Neutral antisite Pt on the Mo sublattice (PtMo) (site 3 of 5) in ordered W0.5Mo2.5Ir2Pt (Pmm2, #25) (48-atom cell) was studied in HISS, where its density of states within about 0.4 eV of the Fermi energy equals 0.413 states/eV per atom.